Calculated properties

According to r2SCAN+rVV10, silicon at the boron position in MnB2GeO6 (space group R-3) (site fraction 1/8) has a theoretical maximum bandgap in the neighbourhood of the Fermi energy of 0.949 eV and a theoretical energy separation between the highest filled and lowest empty states of 0.779 eV.